Compound & Symmetry & System & Method & Remark & Result & experimental value \\
\hline
Be4AlO4N & Imm2 & - & r2SCAN & - & total magnetic moment per atom 0.00 μ_B/atom & - \\
IrI2Br2 & P-1 & - & r2SCAN+rVV10 & - & formation enthalpy -0.25 eV atom⁻¹ & - \\
Co6Si2B & P-62m & - & r2SCAN & - & maximum magnetic moment on an individual atom 1.48 μB; net magnetization 0.00 T; absolute spin polarisation at the Fermi level 0.00 %; magnetic energy difference ΔE = E_other − EFM (lowest-energy other order) -8 meV per magnetic atom & - \\
Fe5Be5GaSi4 & I4 & - & r2SCAN & - & V/N 9.7 A^3/atom & - \\
WN2 & Fd-3m & spin polarization neglected & r2SCAN & - & formation enthalpy -0.30 eV atom⁻¹ & - \\
Al2SiO5 & Cmc21 & (021) slab & r2SCAN & - & surface energy σ 1.52 J/m^2 & - \\
CrRuPt4 & Pmmm & - & PBEsol & - & calculated density 18.15 g/cc; decomposition energy ΔEd (compound minus competing phases) 37 meV/atom; density of states at the Fermi level 1.03 per eV per atom & - \\
Ni7Fe2Si3O16 & R3m & - & HSE06 & - & calculated VBM–CBM gap 3.03 eV & - \\
Ru3B & R-3c & - & r2SCAN & - & V/N 12.2 A^3/atom & - \\
CrMn4C3 & Cmcm & - & r2SCAN & - & maximum magnetic moment on an individual atom 2.74 μB; net magnetization 1.59 T; absolute spin polarisation at the Fermi level 28 %; magnetic energy difference ΔE = E_other − EFM (lowest-energy other order) 5 meV per magnetic atom & - \\
NiTh3N2 & Cmcm & (111) slab, spin polarization neglected & r2SCAN & - & surface energy σ 1.17 J/m^2 & - \\
AuGeNbO5 & Pca21 & - & r2SCAN & - & V/N 11.4 A^3/atom & - \\
Ga7Al4As11 & Imm2 & - & r2SCAN & - & shear modulus 47 GPa; Young's modulus of elasticity 115 GPa & - \\
Zr2Mn5Sn3 & I4/mmm & - & r2SCAN & the magnetic order is undecided & maximum magnetic moment on an individual atom 4.08 μB; net magnetization 0.11 T; absolute spin polarisation at the Fermi level 8 %; magnetic energy difference ΔE = E_other − EFM (lowest-energy other order) -65 meV per magnetic atom & - \\
Mn2HgGa & P4/mmm & (103) surface & r2SCAN & - & surface energy σ 0.97 J/m^2 & - \\
Pd2VF7 & P42/mnm & - & r2SCAN+U & - & calculated density 4.71 g/cc; decomposition energy ΔEd (compound minus competing phases) 112 meV/atom & - \\
AgScTe3 & Cmcm & spin polarization neglected & r2SCAN+rVV10 & - & formation enthalpy -0.63 eV atom⁻¹ & - \\
SmTc2Si2 & I4/mmm & (001) slab & r2SCAN & - & surface energy σ 1.63 J/m^2 & - \\
Ni2Pt3 & P-1 & - & r2SCAN & - & calculated VBM–CBM gap 0.00 eV & - \\
Mn2NbAl & Fm-3m & - & PBEsol & - & formation enthalpy -0.23 eV atom⁻¹ & - \\
InVO4 & C2/c & - & r2SCAN & - & formation enthalpy -2.22 eV atom⁻¹ & - \\
Cr5O12 & R-3c & - & HSE06 & - & formation enthalpy -1.67 eV atom⁻¹ & Cr5O12 (Pbcn): formation enthalpy = -2888.9 kJ/mol (298 K) \\
Rb2Bi3Sc2TiOs3O18 & P3 & - & HSE06 & - & V/N 13.3 A^3/atom & - \\
MnSnVO6 & Pbcn & - & r2SCAN+U+rVV10 & - & V/N 10.6 A^3/atom & - \\